1. monoclinic zirconium(IV) oxide, barium-on-zirconium substitution, charge -1, spin 1/2, about C1 symmetry, nucleus: Zr with 7 O at 1.99 to 2.36 Å, 2.29 Å from the atom with the most spin: HSE (remark: this charge is never the stable one; the isotropic part lacks core polarization) axial ⁹¹Zr hyperfine coupling b (A∥ = a + 2b) -0.46 MHz